Computed values

Crystal  Symmetry  Functional  Result
CdTiN2  R-3m  AM05  lowest optical phonon at the zone centre (negative if imaginary) -173.6 cm⁻¹
tetragonal Mg2InBi  P4/mmm  r²SCAN  density of states within about 0.4 eV of the Fermi level 0.335 states/eV per atom